Compound	Space group	Case	Method	Remark	Near-Fermi-level density of states (DOS, window half-width ≈ 0.4 eV) [states/eV per atom]
AlB2-type TiB2	P6/mmm	Nb substituting for Ti, 12.5% Nb	hybrid DFT (HSE06)	-	0.145
ZrNb3N4	P-6m2, no. 187	neutral vacancy on the nitrogen sublattice (next to 6 Nb), 32-atom cell	DFT (PBEsol)	-	0.367
Y2Cu4AlGe3	P-4m2, no. 115	indium replacing aluminum, 1 in 4	HISS	-	0.246
ScNi2Cu4	I4/mmm, no. 139	tantalum replacing scandium, 1 in 4	WC	-	0.717
Zr4AsSeS4	Cm, no. 8	-	r2SCAN+D3(BJ)-ATM	-	0.411
TiPt4Se10	P-3m1, no. 164	bismuth replacing platinum (site 1 of 2), 1 in 12	r2SCAN+D3(BJ)	-	0.243
Zr2AgS4	Fd-3m, no. 227	chlorine replacing sulfur, 1 in 32	HISS	-	0.323
NbWSe3Te	P3m1	neutral Se vacancy (site 2 of 6), 48-atom cell	DFT (r2SCAN)	doubtful: the cells may differ in a second way, such as a distortion that only some of them made, so their differences needn't come from the stated change	0.495
InSb2Se4	C2/m, no. 12	-	DFT (LDA)	-	0.376
CoSe	P-3m1, no. 164	-	DFT (r2SCAN)	-	0.930
WC-type TaN	-	rhodium replacing tantalum, 1 in 18	SOGGA	-	0.112
WMo9Ge6	C2, no. 5	lead replacing molybdenum (6-fold site), 1 in 18	r2SCAN+rVV10+SOC	-	0.709